Calculated properties

AlGa5Mg2 [Pbam] was studied in DFT (r2SCAN), where its 400–700 nm absorption cross section per volume of a sphere in water in the small-particle limit equals 4.0 μm²/μm³ and its 700–1350 nm absorption cross section per volume of a sphere in water in the small-particle limit equals 0.93 μm²/μm³.